DFT results

Compound & Symmetry & System & Theory & Remark & Heat of formation [eV atom⁻¹] \\
\hline
rhombohedral Ta3WCo8 & R3m & ferromagnetic & SCAN+rVV10 & doubtful: it includes the strain energy of another functional's geometry & -0.07 \\
tetragonal WCu4 & I4/m & - & SevenNet-l3i5 (machine-learned potential) & - & 0.32 \\
tetragonal Rb2CdSnTe4 & I-42m & - & DFT-PBEsol & - & -0.61 \\
Hf4Fe4Co2Rh2AlIn3 & Fmm2 & - & PET-OMat-S (machine-learned potential) & - & -0.36 \\
cubic MgCo2Si & Fm-3m & - & WC & doubtful: it includes the strain energy of another functional's geometry & -0.34 \\
cubic Cd3PbTe4 & Pm-3m & - & optB88-vdW & doubtful: it includes the strain energy of another functional's geometry & -0.30 \\
MgZn2HgTe4 & I-4 & - & DFT-PBEsol & - & -0.44 \\
orthorhombic SnPbSi6C4Ge4 & Amm2 & - & PET-OMAD-S (machine-learned potential) & - & 0.34 \\
orthorhombic ScTe2 & Immm & - & DFT (LDA) & doubtful: it includes the strain energy of another functional's geometry & -1.04 \\
hexagonal FeCo4Pd & P6/mmm & - & DFT-r2SCAN & - & 0.01 \\
trigonal MgMnF6 & P312 & - & WC & - & -2.74 \\
Zr2Ag2Ga3Sn & Fmmm & - & DFT (LDA) & doubtful: it includes the strain energy of another functional's geometry & -0.40 \\
Sr3Ta2TiO9 & P-3m1 & - & PBEsol+D3(BJ)-ATM & - & -3.16 \\
tetragonal NpNi2Ge2 & I4/mmm & - & DFT-PBEsol & not the ground state; doubtful & -0.31 \\
ZnCoSe2 & P-4m2 & - & rVV10 & - & -0.19 \\
trigonal MgHgCdS3 & P3m1 & - & DFT (LDA) & - & -0.83 \\